| Formula | System | Functional | Remark | Result |
|---|---|---|---|---|
| a-SiO2 with a surface OH coverage of 4.1 per nm² | reaction O-H* + Ru(EtCp)2 → O-Ru(EtCp)* + EtCpH (Ru(EtCp)2 = bis(ethylcyclopentadienyl)ruthenium) at a full inhibitor layer of bis(dimethylamino)dimethylsilane (bound by SiMe2(NMe2)2 + H* → SiC4H12N* + C2H7N; 2.1 per nm²), less one molecule per cell,, 1.45 nm² slab cell, gas phase at 10 Pa | transition-state theory on optB88-vdW//r2SCAN+rVV10 | not checked against measurements; one patch of a glass that a learned potential made; the reference layer relaxed to a lower form; the slab has a lower form; with estimated vibrations | log10 of the desorption rate constant of the gaseous product in s⁻¹ at 250 °C 6.0; log10 of the reactive sticking coefficient at 250 °C -16.9 |
| pristine C54-TiSi2(001) | reaction C5H13O2Si* → C3H7* + C2H6O2Si* at a full inhibitor layer of trimethoxy(propyl)silane (bound by Si(nPr)(OMe)3 → SiC5H13O2* + CH3O*; 1.3 per nm²), A = 1.57 nm² per cell | transition-state theory on optB88-vdW//r2SCAN+rVV10 | r2SCAN+rVV10 missed its lab check on layers' densities and losses; other bonds change too; the products may lie far above their lowest places; the slab has a lower form; with estimated vibrations | log kb (base 10, backward reaction, s⁻¹) at 250 °C 3.3 |